First-principles data

formula & case & functional & remark & result \\
\hline
In replacing Hf near the interface of an amorphous HfO$_{2}$ layer on amorphous In$_{3}$GaZn$_{2}$O$_{8}$ & site in the amorphous HfO$_{2}$ film, 5.6 Å off interface 2, CN = 6 (O) & HISS & one site in one model; involves a charge at which the stack's own anions bond to each other; the same calculation in HSE06 missed its lab check & (+1/-1) charge transition level above the VBM of amorphous In$_{3}$GaZn$_{2}$O$_{8}$ 1.75 eV \\
C on O's site near the interface of amorphous Al2O3 on amorphous In3GaZn2O8 & 5.3 Å into the amorphous In3GaZn2O8 from interface 1 & DFT-r2SCAN & one site in one model; one charge is only metastable; the glass itself may hold the carrier; includes a wider rearrangement of the stack; the same calculation in HSE06 missed its lab check & (+5/+4) charge transition level above the VBM of amorphous In$_{3}$GaZn$_{2}$O$_{8}$ -0.48 eV \\